First-principles data

- A-site-ordered perovskite YCu3Cr4O12: r2SCAN, with a whole hole (remark: may be 1 to 2 eV off in a magnet with no gap) O K-edge first-peak energy with a full core hole 531.72 eV, first inflection point of the O K-edge with a full core hole 529.4 eV, O K-edge XANES main peak position with a full core hole 543.6 eV